Simulation summary

| formula | system | functional | remark | result |
|---|---|---|---|---|
| initially bare Si(100), with buckled dimers (p(2×2)), after adding 13.5 F per nm² | one impact of a neutral 5 eV Cl atom, incident along the normal, aimed at a point 0.1 Å from the highest Si atom, on a line that passes 1.30 Å from F 0.8 Å above the top and 1.50 Å from F 0.6 Å above the top, slab at 0 K | r2SCAN meta-GGA | not checked against measurements; one trajectory, not a mean | lasting energy change (of the relaxed slab holding the Cl and whatever left it, at rest, over the untouched slab and the free projectile) -2.24 eV |
| clean (1̄11) surface of monoclinic HfO₂ | one impact of a neutral 5 eV H atom, normal incidence, impact line 0.80 Å from an O atom 1.2 Å below the top and 1.59 Å from a Hf atom 1.2 Å below the top, slab at 0 K | r2SCAN meta-GGA | not checked against measurements; one trajectory, not a mean; too near zero to tell its sign | lasting energy change (of the relaxed slab holding the H and whatever left it, at rest, over the untouched slab and the free projectile) 0.21 eV |